Computed values

GeSi14C (P3m1); r2SCAN; electronic density of states near the Fermi level (within about 0.4 eV): 0.058 states/eV per atom
HfTaNbC3 (P3m1); rev-vdW-DF2; electronic density of states near the Fermi level (within about 0.4 eV): 0.295 states/eV per atom
Mg6O4SeS (P-3m1), Br substituting for S, 1 in 4; PBEsol; electronic density of states near the Fermi level (within about 0.4 eV): 0.050 states/eV per atom
molybdenum (R-3m); revPBE; electronic density of states near the Fermi level (within about 0.4 eV): 0.649 states/eV per atom
MoTiS2Se2 (P-6m2), neutral antisite Se on the S sublattice (SeS), 24-atom supercell; GFN1-xTB (tight binding); electronic density of states near the Fermi level (within about 0.4 eV): 0.670 states/eV per atom
θ-CuAl2, neutral vacant Cu site (VCu), 24-atom supercell; PBEsol; electronic density of states near the Fermi level (within about 0.4 eV): 0.364 states/eV per atom
MoRuK2O6 (P4/mmm); AM05; electronic density of states near the Fermi level (within about 0.4 eV): 0.346 states/eV per atom
orthorhombic palladium diselenide (Pbca), neutral vacant Se site (VSe), 24-atom supercell; r2SCAN (remark: doubtful: the average over energy may be far from the value at the Fermi level itself, and can even change the other way); electronic density of states near the Fermi level (within about 0.4 eV): 0.604 states/eV per atom